First-principles data

HSE06 predicts that LaAlTa2O8 in C2, monoclinic ((100) biaxial strain, ε = +2%) has a calculated VBM–CBM gap of 4.94 eV.